compound  space group  case  functional  formation energy with Fermi level in mid gap [eV]
tetragonal LiBeP  No. 129  Li-on-Be antisite (LiBe), defect formation energy minimized over growth conditions  r²SCAN with HSE06 band edges  0.00